Calculated properties

At the r2SCAN on HSE06 geometries level, interstitial Ti in diamond cubic Si in Fd-3m (charge +1, spin 3/2, about Td symmetry, nucleus: Si with 4 Si at 2.35 to 2.42 Å and 1 Ti at 2.77 Å, 2.77 Å from the atom with the most spin, mean of 6 alike) shows a net spin on the atom (in its Voronoi cell) of 0.116 electrons.

According to PBEsol on HSE06 geometries, interstitial Ta in beta-Si3N4 in P63/m (charge 0, spin 1/2, about S6 symmetry, nucleus: Si with 4 N at 1.73 to 1.74 Å, 5.36 Å from the atom with the most spin, mean of 6 alike) has a net spin on the atom (in its Voronoi cell) of 0.000 electrons.

According to PBEsol on HSE06 geometries, a N–vacancy defect pair (N_O–V_O) in monoclinic hafnia (charge 0, spin 1/2, on the O site with 4 Hf at a mean 2.20 Å and the O site with 3 Hf at a mean 2.08 Å, about C1 symmetry, nucleus: Hf with 5 O at 2.07 to 2.17 Å and 1 N at 2.12 Å, 4.1 Å from the atom with the most spin) has a net spin on the atom (in its Voronoi cell) of 0.170 electrons.

At the r2SCAN on HSE06 geometries level, an As–N defect pair (As_Si–N_C) in 4H-silicon carbide in P6₃mc (4H polytype, charge +1, spin 1/2, on the hexagonal site of C and the quasi-cubic site of Si, about Cs symmetry, nucleus: C with 3 Si at 1.88 to 1.91 Å and 1 As at 1.92 Å, 1.92 Å from the atom with the most spin, mean of 2 alike) shows a net spin on the atom (in its Voronoi cell) of 0.049 electrons.

According to PBEsol on HSE06 geometries, an Al–Ge defect pair (Al_Si–Ge_Si) in low quartz (silica) (charge 0, spin 1/2, about C1 symmetry, nucleus: Si with 4 O at 1.60 to 1.62 Å, 3.89 Å from the atom with the most spin) (remark: HSE06, which gave the structure, may spread the hole too far) has a net spin on the atom (in its Voronoi cell) of -0.001 electrons.